Simulation summary

Compound  Space group  Functional  Remark  Result  measured
BaLa2BeO5  P21/c  r²SCAN  -  high-frequency relative permittivity 4.37; ionic contribution to the dielectric constant 17.7; optical refractive index 2.09; optical birefringence 0.034; below-gap reflectance 0.124; electronic polarizability 16.0 Å³ per formula unit  -
LuBiO3  Pnma  HSE06  -  high-frequency relative permittivity 5.01; optical refractive index 2.24; optical birefringence 0.066; below-gap reflectance 0.146; electronic polarizability 9.84 Å³ per formula unit  -
cubic intermetallic TiAuGa  F-43m, cubic  HSE06  -  high-frequency relative permittivity 20.5; optical refractive index 4.53; optical birefringence 0.000; below-gap reflectance 0.407; electronic polarizability 11.4 Å³ per formula unit  -
andalusite-type Al2GeO5  -  HSE06  -  high-frequency relative permittivity 2.78; optical refractive index 1.67; optical birefringence 0.016; below-gap reflectance 0.063; electronic polarizability 8.04 Å³ per formula unit  -
monoclinic BiNbO4 (bismuth niobium oxide)  C2/c, monoclinic  r²SCAN  -  high-frequency relative permittivity 6.14; ionic contribution to the dielectric constant 53.8; optical refractive index 2.48; optical birefringence 0.207; below-gap reflectance 0.181; electronic polarizability 11.9 Å³ per formula unit  -
Ba4YIr3O12  C2/m  HSE06  -  high-frequency relative permittivity 6.14; optical refractive index 2.48; optical birefringence 0.816; below-gap reflectance 0.181; electronic polarizability 44.1 Å³ per formula unit  -
LiSmO2  P21/c  r²SCAN  -  high-frequency relative permittivity 4.04; ionic contribution to the dielectric constant 13.5; optical refractive index 2.01; optical birefringence 0.022; below-gap reflectance 0.113; electronic polarizability 5.67 Å³ per formula unit  -
tetragonal NiAs2O4  P4_2/mbc, tetragonal  HSE06  -  high-frequency relative permittivity 3.91; optical refractive index 1.98; optical birefringence 0.133; below-gap reflectance 0.108; electronic polarizability 11.3 Å³ per formula unit  -
trigonal DyAl3Cl12 (dysprosium aluminum chloride)  P3_112, trigonal  r2SCAN and r2SCAN+rVV10  -  high-frequency relative permittivity 2.49; ionic contribution to the dielectric constant 1.47; optical refractive index 1.58; optical birefringence 0.017; below-gap reflectance 0.050; electronic polarizability 37.3 Å³ per formula unit  -
tetragonal ScCrAsO6  P4_2nm, tetragonal  HSE06  -  high-frequency relative permittivity 5.62; optical refractive index 2.37; optical birefringence 0.013; below-gap reflectance 0.165; electronic polarizability 13.2 Å³ per formula unit  -
monoclinic Ca2HfZrO6 (calcium hafnium zirconium oxide)  P2_1/c, monoclinic  HSE06  -  high-frequency relative permittivity 3.93; optical refractive index 1.98; optical birefringence 0.015; below-gap reflectance 0.109; electronic polarizability 15.1 Å³ per formula unit  -
tetragonal CsCuF4 (cesium copper fluoride)  I4/mcm, tetragonal  HSE06  -  high-frequency relative permittivity 2.23; optical refractive index 1.49; optical birefringence 0.097; below-gap reflectance 0.039; electronic polarizability 8.18 Å³ per formula unit  -
monoclinic NaCr3O8 (sodium chromium oxide)  C2/m, monoclinic  HSE06  -  high-frequency relative permittivity 3.90; optical refractive index 1.97; optical birefringence 0.251; below-gap reflectance 0.107; electronic polarizability 18.4 Å³ per formula unit  -
tetragonal Bi2SF4  P4_2/mnm, tetragonal  r²SCAN  has imaginary modes  high-frequency relative permittivity 7.35; optical refractive index 2.71; optical birefringence 0.267; below-gap reflectance 0.213; electronic polarizability 16.9 Å³ per formula unit; highest LO frequency of the IR-active modes 364 cm-1  -
hexagonal Yb4Mg3H14 (ytterbium magnesium hydride)  P-62m, hexagonal  r²SCAN  has imaginary modes  high-frequency relative permittivity 8.76; optical refractive index 2.96; optical birefringence 0.042; below-gap reflectance 0.245; electronic polarizability 37.4 Å³ per formula unit; highest LO frequency of the IR-active modes 1576 cm-1  -
triclinic InV2O6 (indium vanadium oxide)  P-1, triclinic  HSE06  -  high-frequency relative permittivity 5.36; optical refractive index 2.31; optical birefringence 0.299; below-gap reflectance 0.157; electronic polarizability 14.6 Å³ per formula unit  -
triclinic CaRuO4 (calcium ruthenium oxide)  P-1, triclinic  r2SCAN and HSE06  -  high-frequency relative permittivity 4.40; ionic contribution to the dielectric constant 9.42; optical refractive index 2.10; optical birefringence 0.223; below-gap reflectance 0.126; electronic polarizability 9.72 Å³ per formula unit  -
monoclinic BaAu2GeTe2S2  C2, monoclinic  HSE06  -  high-frequency relative permittivity 7.24; optical refractive index 2.69; optical birefringence 0.326; below-gap reflectance 0.210; electronic polarizability 37.6 Å³ per formula unit  -
Na3MoCl6  P-31c  HSE06  -  high-frequency relative permittivity 2.73; optical refractive index 1.65; optical birefringence 0.022; below-gap reflectance 0.060; electronic polarizability 21.3 Å³ per formula unit  refractive index = 1.646 (single crystal, least principal value, grain section value)
tetragonal PdVO4 (palladium vanadium oxide)  I4_1md, tetragonal  HSE06  -  high-frequency relative permittivity 9.82; optical refractive index 3.13; optical birefringence 0.294; below-gap reflectance 0.266; electronic polarizability 11.0 Å³ per formula unit  -
triclinic SnVO(PO4)  P-1, triclinic  r2SCAN+U and HSE06  -  high-frequency relative permittivity 4.19; ionic contribution to the dielectric constant 17.7; optical refractive index 2.05; optical birefringence 0.112; below-gap reflectance 0.118; electronic polarizability 12.5 Å³ per formula unit  -
tetragonal NaZnP (sodium zinc phosphide)  P4/nmm, tetragonal  r²SCAN  -  high-frequency relative permittivity 7.87; ionic contribution to the dielectric constant 7.82; optical refractive index 2.80; optical birefringence 0.457; below-gap reflectance 0.225; electronic polarizability 9.26 Å³ per formula unit  -
tetragonal BaMn2P2 (barium manganese phosphide)  I4/mmm, tetragonal  PBEsol+U  -  high-frequency relative permittivity 11.4; ionic contribution to the dielectric constant 13.5; optical refractive index 3.38; optical birefringence 0.039; below-gap reflectance 0.295; electronic polarizability 20.2 Å³ per formula unit  -
tetragonal HfNbO4 (hafnium niobium oxide)  I4_1md, tetragonal  PBEsol+U  -  high-frequency relative permittivity 5.39; ionic contribution to the dielectric constant 27.3; optical refractive index 2.32; optical birefringence 0.075; below-gap reflectance 0.158; electronic polarizability 10.4 Å³ per formula unit  -
tetragonal Ag4SiO4  P4_2/n, tetragonal  r²SCAN  -  high-frequency relative permittivity 5.32; ionic contribution to the dielectric constant 3.60; optical refractive index 2.31; optical birefringence 0.000; below-gap reflectance 0.156; electronic polarizability 18.4 Å³ per formula unit  -
tetragonal ZnAu2O4 (zinc gold oxide)  I4_1/amd, tetragonal  r²SCAN  -  high-frequency relative permittivity 5.57; ionic contribution to the dielectric constant 2.67; optical refractive index 2.36; optical birefringence 0.582; below-gap reflectance 0.164; electronic polarizability 14.3 Å³ per formula unit  -
trigonal CoS2O6F2  P-3, trigonal  r2SCAN+U+rVV10 and HSE06  -  high-frequency relative permittivity 2.32; ionic contribution to the dielectric constant 1.65; optical refractive index 1.52; optical birefringence 0.075; below-gap reflectance 0.043; electronic polarizability 10.4 Å³ per formula unit  -
trigonal BaTaNbS6 (barium tantalum niobium sulfide)  P3, trigonal  r2SCAN and r2SCAN+rVV10  -  high-frequency relative permittivity 8.37; ionic contribution to the dielectric constant 10.4; optical refractive index 2.89; optical birefringence 0.645; below-gap reflectance 0.236; electronic polarizability 37.2 Å³ per formula unit  -
tetragonal NaTbO2 (sodium terbium oxide)  I4_1/amd, tetragonal  HSE06  -  high-frequency relative permittivity 3.38; optical refractive index 1.84; optical birefringence 0.017; below-gap reflectance 0.087; electronic polarizability 5.81 Å³ per formula unit  -
monoclinic CrBr2 (chromium bromide)  C2/m, monoclinic  r2SCAN+U+rVV10 and HSE06  -  high-frequency relative permittivity 3.76; ionic contribution to the dielectric constant 2.25; optical refractive index 1.94; optical birefringence 0.245; below-gap reflectance 0.102; electronic polarizability 9.16 Å³ per formula unit  -
trigonal intermetallic CaMg5Bi4  P-3m1, trigonal  r2SCAN and r2SCAN+rVV10  -  high-frequency relative permittivity 12.5; ionic contribution to the dielectric constant 10.2; optical refractive index 3.54; optical birefringence 0.157; below-gap reflectance 0.313; electronic polarizability 54.3 Å³ per formula unit  -
LiMg4Os2H13  P63/mmc  HSE06  -  high-frequency relative permittivity 4.14; optical refractive index 2.04; optical birefringence 0.102; below-gap reflectance 0.116; electronic polarizability 21.4 Å³ per formula unit  -